{"compound": "trigonal GST(0001) surface", "method": "r²SCAN+D4", "γ_surf [J/m²]": 0.12}
{"compound": "orthorhombic Zr₂O(AsO₄)₂", "space_group": "Cmce, No. 64", "method": "DD-r²SCANH with spin-orbit coupling", "calculated energy band gap [eV]": 7.70}
{"compound": "triclinic La₈Sc₈SbAsSe₂₀Br₂", "space_group": "P1, No. 1", "method": "r²SCAN", "V/N [Å³/atom]": 26.4}
{"compound": "SrCu9Al4", "space_group": "R3c", "system": "(11-23) surface", "method": "r²SCAN", "γ_surf [J/m²]": 1.42}
{"compound": "orthorhombic lithium magnesium tin selenide (Li₂MgSnSe₄)", "space_group": "Pmn2₁, No. 31", "system": "(110) slab", "method": "r²SCAN+rVV10", "γ_surf [J/m²]": 0.41}
{"compound": "monoclinic gadolinium titanium niobate", "space_group": "P2₁/c, No. 14", "method": "HSE06", "calculated Eg (direct) [eV]": 5.08}
{"compound": "trigonal tungsten rhenium nitride (WRe₂N)", "space_group": "P3m1, No. 156", "method": "r²SCAN", "ρ [g cm⁻³]": 18.94, "E_coh [eV per atom]": 7.13, "DOS at the Fermi level [per eV per atom]": 0.441}
{"compound": "LaTiSbO6", "space_group": "P312", "method": "G0W0 with the Bethe-Salpeter equation (from r²SCAN)", "G0W0-BSE energy of the first direct exciton [eV]": 4.55, "calculated exciton binding energy included in the optical gap [eV]": 0.84}
{"compound": "monoclinic Li-Rh-In compound LiRh₄In₅(31-2) surface", "space_group": "C2/m, No. 12", "method": "r²SCAN+rVV10", "γ_surf [J/m²]": 1.36}
{"compound": "monoclinic cobalt iridium germanide (CoIrGe₂)", "space_group": "P2₁/m, No. 11", "method": "r²SCAN", "maximum local magnetic moment [μB]": 1.14, "saturation magnetisation μ_0M_s [T]": 0.00, "absolute DOS spin polarization at EF [%]": 0.00, "magnetic energy difference ΔE = E_other − EFM (lowest-energy other order) [meV per magnetic atom]": -75}
{"compound": "trigonal scandium indium nitride (Sc₃In₂N₂)", "space_group": "P-3m1, No. 164", "method": "r²SCAN", "ρ [g cm⁻³]": 5.73, "E_coh [eV per atom]": 5.13, "DOS at the Fermi level [per eV per atom]": 0.285}
{"compound": "Ca4SnAs4", "space_group": "P212121", "method": "r²SCAN", "ρ [g cm⁻³]": 4.11, "E_hull (compound itself excluded from the hull) [meV atom⁻¹]": 16, "E_coh [eV per atom]": 3.69}
{"compound": "monoclinic CaSb₂O₄", "space_group": "C2/m, No. 12", "method": "r²SCAN", "ρ [g cm⁻³]": 4.77, "E_coh [eV per atom]": 4.66}
{"compound": "monoclinic zirconium tin oxide (Zr₃Sn₇O₂₀)", "space_group": "P2/m, No. 10", "method": "G0W0@r²SCAN, before the exciton", "calculated G₀W₀ quasiparticle gap (excitonic effects neglected) [eV]": 3.78}
{"compound": "monoclinic magnesium zinc oxide (MgZn₅O₆)", "space_group": "Cm, No. 8", "method": "r²SCAN", "net magnetization [μ_B/atom]": 0.00}
{"compound": "ScFeGe", "space_group": "Pnma", "method": "r²SCAN", "ρ [g cm⁻³]": 5.89, "E_coh [eV per atom]": 4.77, "DOS at the Fermi level [per eV per atom]": 0.626}
{"compound": "LaPd6Ga4", "space_group": "P-6m2", "method": "r²SCAN", "ρ [g cm⁻³]": 9.56, "E_hull (compound itself excluded from the hull) [meV atom⁻¹]": -42, "E_coh [eV per atom]": 4.42, "DOS at the Fermi level [per eV per atom]": 0.45}
{"compound": "CaZr2O5", "space_group": "Cmcm", "system": "(110) surface, against: GaAs", "method": "HSE06, as a correction to r²SCAN", "HSE06 depth of the valence band maximum below the vacuum level [eV]": 6.95, "depth of the HSE06 conduction band minimum below the vacuum level [eV]": 0.97}
{"compound": "tetragonal Pd-Zn-Al compound Pd₄Zn₃Al", "space_group": "P4/mmm, No. 123", "method": "r²SCAN", "net magnetization [μ_B/atom]": 0.00}
{"compound": "Ag2ZnO4", "space_group": "Fddd", "method": "HSE06", "calculated energy band gap [eV]": 1.68}
{"compound": "orthorhombic Mo-Ga-Al compound MoGaAl", "space_group": "Fdd2, No. 43", "method": "HSE06", "net magnetization [μ_B/atom]": 0.00}
{"compound": "monoclinic lead bismuth ruthenium oxide (Pb₃BiRu₄O₁₃)", "space_group": "Cm, No. 8", "method": "r²SCAN", "V/N [Å³/atom]": 13.0}
{"compound": "tetragonal silver mercury aluminum telluride (Ag₃Hg₂Al₃Te₈)", "space_group": "P-4, No. 81", "system": "interstitial H", "method": "the study of a defect (r²SCAN+rVV10, against HSE06's band edges)", "E_form (mid-gap Fermi level, growth conditions favoring the defect) [eV]": 1.68}
{"compound": "orthorhombic Hf₂GeSb", "space_group": "Cmcm, No. 63", "method": "r²SCAN", "mean specific surface energy of the Wulff polyhedron [J/m²]": 0.52, "percentage area of the main crystallographic form in the equilibrium habit [%]": 60, "flatness of the Wulff construction": 3.14, "crystal elongation from the Wulff construction": 1.01, "sphericity of the equilibrium crystal shape": 0.70, "formation energy E_f of 5 nm NPs [eV per atom]": -0.489}